First-principles data

Q: What does DFT (PBEsol) give for BaO6RuSrZr in Pmmm?
A: The volume is 13.2 Å3/atom.

Q: What does DFT-LDA give for Cd at the Ga position (CdGa) (next to 1 Ga and 3 Se) in ordered GaSe0.5S0.5 in P-6m2 (on 1 of 16 sublattice sites) (remark: doubtful: the moment doesn't fit the electron count, so bands are partly filled on this k-mesh)?
A: The total magnetization of the cell is 0.556 μB and the highest spin moment of any atom is 0.029 μB.

Task: estimate the DFT (PBE) result for the bcc molybdenum(110) surface (11.2 Å slab).
Answer: mean NN distance 2.663 Å, distance between the top and bottom atomic planes of the slab 8.733 Å and minimum atomic pair distance r_min 2.645 Å

Task: estimate the MACE-MPA-0 (machine-learned potential) result for the NaCl-type lutetium monosulfide(110) surface (7.5 Å slab).
Answer: surface formation energy 0.87 J/m²

Task: estimate the DFT (PBE) result for Fe2Pd3Pt3 in Fmm2.
Answer: formation energy from the elements -0.15 eV/atom

Q: What does vdW-DF-C09 give for CsRbBa2I6 in Pmn21 (remark: doubtful: it includes the strain energy of another functional's geometry)?
A: The ΔE_mix vs. Pnma CsBaI3 and Pnma RbBaI3 is 0.530 meV/atom.

Q: What does DFT (PBEsol) give for AgLiTe in F-43m?
A: The a is 6.502 Å, the density is 5.858 g cm⁻³, the mean NN distance is 2.815 Å and the minimum atomic pair distance r_min is 2.815 Å.

Task: estimate the r2SCAN meta-GGA result for Pb6S2Se3Te in Cm.
Answer: formation energy from the elements -0.59 eV/atom

Task: estimate the RPBE result for the B2 nickel monoaluminide(110) surface in Pm-3m (12.1 Å slab).
Answer: DOS within ~0.2 eV of E_F 0.474 states/eV per atom

Q: What does vdW-DF-C09 give for the (110) surface of NiCuZn2 in Pmmm (4.2 Å film)?
A: The E_vac − E_F is 4.25 eV.

Task: estimate the DFT (PBEsol) result for a sheet of NbSnS4.
Answer: DOS within ~0.4 eV of E_F 0.352 states/eV per atom

Task: estimate the DFT (PBE) result for a sheet of MoReSe2S2.
Answer: E_vac − E_F 4.35 eV

Task: estimate the DFT-LDA result for the zinc-blende ZnSe(110) surface (8.0 Å slab) (remark: doubtful: it includes the strain energy of another functional's geometry).
Answer: surface formation energy 0.52 J/m²
In the lab, it shows a surface energy of 0.6 J/m² ((110) face, fracture energy, fracture experiments).

Q: What does SevenNet-0+D3(BJ) (machine-learned potential) give for Cd2HgTe4Zn in Cm?
A: The Voigt–Reuss–Hill shear modulus is 8.74 GPa, the E_Hill is 24.49 GPa, the maximum zone-centre vibrational frequency of the computational cell is 166.2 cm^-1, the ΔE_mix vs. Cm CdHgTe2 and Cm CdZnTe2 is 3.343 meV/atom, the ν_H is 0.401 and the polycrystalline longitudinal sound velocity is 2.900 km/s.

Task: estimate the DFT (PBEsol) result for Bi at the Mo position (BiMo) (site 1 of 2) in MoN2Ti in P3m1 (on 1 of 8 sublattice sites).
Answer: a 2.899 Å, unit-cell edge length c 11.05 Å, ⟨d⟩ from the doped site to its 6 NNs 2.369 Å and atomic volume change ΔΩ/Ω_0 4.009 %

Q: What does HSE06 hybrid DFT give for a neutral P antisite on the As site (PAs) in AlAsGaIn2P3 in Amm2 (supercell size: 32 atoms)?
A: The calculated max. energy gap near E_F is 1.622 eV and the calculated HOMO-LUMO gap is 1.622 eV.